Simulation summary

| Compound | Case | Functional | Remark | Spin-up specific resistance [fΩ m²] | Spin-down resistance-area product [fΩ m²] |
|---|---|---|---|---|---|
| (011)-twinned MnP-type NiSi with Si replaced by Co at the twin boundary | solute coverage 3.01 atoms/nm² | PBEsol + Landauer transport | the same calculation in r2SCAN missed its lab check on pure metals' clean boundaries; the solute hardly binds there; the solute's site lies off the boundary plane; what a magnetic solute adds depends strongly on the functional; may not be converged | 5.71 | 4.84 |
| the (10-15)[1-210] symmetric tilt grain boundary in hcp Ti | - | r²SCAN + Landauer transport | this method missed its lab check | 4.81 | 4.36 |
| Co at the symmetric Σ9 (221)[11̄0] tilt GB in Rh (fcc) | Rh-site substitution, solute areal density 2.31 nm⁻² | r²SCAN + Landauer transport | this method missed its lab check on pure metals' clean boundaries; the functionals differ widely on the added resistance; what a magnetic solute adds depends strongly on the functional; may not be converged | 0.890 | 0.887 |
| (213̄4) TB in TaN (WC structure) | - | LDA + Landauer transport | the same calculation in r2SCAN missed its lab check on pure metals' clean boundaries; a lower structure may exist; sensitive to the cell, as the crystal has few channels; its magnetic state is unsure | 182 | 182 |